First-principles data

WRh3 (space group P63/mmc), (0001) surface, 8.7 Å film | GGA-PBE | surface energy σ: 2.6 J/m²
Al₂PSb (space group R3m), (112̄0) surface, 4.1 Å thick layer | GGA-PBE | ionization potential (IP): 5.5 eV